r²SCAN predicts that Al on La's site next to Si on La's site in hexagonal La2O3 in P-3m1 (charge -1, C1 symmetry, local vibrational mode: the 6th highest of 7, mainly a stretch of O-Al) (remark: the structure may be metastable in r2SCAN) has an angle of the motion from the c axis (for the defect's Al) of 15 degrees.